DFT results

SnSi3O8 [C2], +3% biaxial strain in the (001) plane, other dimensions held
functional: PBEsol
mean nearest-neighbour distance: 1.650 Å
d_min(O–first shell): 1.616 Å
longest center-to-vertex distance in the O coordination polyhedron: 1.636 Å

ZrSn2PtSe8, 2D sheet, +2.25% biaxial strain in its plane
functional: PBEsol
mean nearest-neighbour distance: 2.599 Å
thickness excluding van der Waals radii: 3.147 Å
d_min(Sn–first shell): 2.707 Å
longest center-to-vertex distance in the Sn coordination polyhedron: 2.730 Å